Computed values

| formula | space group | case | theory | result |
|---|---|---|---|---|
| 2H-tungsten(IV) selenide | P6$_3$/mmc | nearest-neighbor O$_{\mathrm{Se}}$–Cl$_{\mathrm{Se}}$ pair, 2H polytype, at the measured lattice, charge 0, Cs symmetry, local vibrational mode: the 2nd highest of 4 | DFT-r2SCAN | fractional contribution of the defect's oxygen atom to the kinetic energy of the mode 0.95; fraction of the mode's kinetic energy on a W atom 2.06 Å from the defect's O atom 0.03; angle of the mode eigenvector to the crystallographic c axis at the defect's oxygen atom 78 ° |
| gallium mononitride (GaN) | - | nearest-neighbor N$_{\mathrm{i}}$–N$_{\mathrm{i}}$ pair, charge +1, C1 symmetry, local vibrational mode: the 5th highest of 7, in a phonon gap | DFT-r2SCAN | proportion of the vibrational mode's kinetic energy carried by the other atom of the defect's N pair 0.03 |
| A-lanthanum sesquioxide | - | Al$_{\mathrm{La}}$, charge -1, Cs but nearly C3v symmetry, local vibrational mode: the highest of 4 | DFT-r2SCAN | fractional contribution of the defect's aluminum atom to the kinetic energy of the mode 0.43; fraction of the mode's kinetic energy on an O atom 1.79 Å from the defect's Al (larger fraction of 2 such atoms) 0.31; proportion of the vibrational mode's kinetic energy carried by an O neighbour 1.79 Å away from the Al of the defect (lesser share of 2 such neighbours) 0.21; angle of the mode eigenvector to the crystallographic c axis at the defect's aluminum atom 89 ° |
| alpha-quartz GeO2 | P3121 | Si on Ge's site next to Si on Ge's site, charge 0, C1 symmetry, local vibrational mode: the 13th highest of 16, in a phonon gap | DFT-r2SCAN | fraction of the mode's kinetic energy on an O atom 1.62 Å from the defect's Si (larger fraction of 2 such atoms) 0.23; fraction of the mode's kinetic energy on an O atom 1.63 Å from the defect's Si (largest fraction among 4 such atoms) 0.15; fractional contribution to the mode's kinetic energy from the 2nd largest contributor of 4 oxygen atoms 1.63 Å from the defect's silicon 0.14; proportion of the vibrational mode's kinetic energy carried by an O neighbour 1.62 Å away from the Si of the defect (lesser share of 2 such neighbours) 0.10; fraction of the mode's kinetic energy on an O atom 1.63 Å from the defect's Si (3rd largest fraction among 4 such atoms) 0.09; proportion of the vibrational mode's kinetic energy carried by the other atom of the defect's Si pair 0.09 |
| 4H-carborundum | - | complex formed by a vanadium atom occupying a Si lattice site and antisite Si on the C sublattice, 4H polytype, charge +3, Cs symmetry, local vibrational mode: the 4th highest of 4, mostly of atoms other than the defect's Si, in a phonon gap | DFT-r2SCAN | kinetic energy fraction of the mode localized on the larger contributor of the 2 C neighbors at 1.92 Å from the defect Si 0.22; fraction of the mode's kinetic energy on a nearby C atom (largest contribution among 3 such atoms) 0.17; modal KE fraction (nearby C, 2nd highest value of 3) 0.12; lesser of the fractional contributions to the mode kinetic energy from the 2 C neighbours 1.92 Å away from the Si of the defect 0.10; mode kinetic energy fraction on the 3rd-largest contributor of 3 nearby C atoms 0.08 |
| gallium monoarsenide (GaAs) | - | nearest-neighbor Si$_{\mathrm{Ga}}$–Mg$_{\mathrm{Ga}}$ pair, charge 0, Cs symmetry, local vibrational mode: the 3rd highest of 6 | DFT-r2SCAN | fractional contribution of the defect's silicon atom to the kinetic energy of the mode 0.81; fraction of the mode's kinetic energy on an As atom 2.41 Å from the defect's Si (larger fraction of 2 such atoms) 0.07; proportion of the vibrational mode's kinetic energy carried by an As neighbour 2.41 Å away from the Si of the defect (lesser share of 2 such neighbours) 0.07; angular deviation from ⟨110⟩ of the motion of the silicon atom in the defect 1 ° |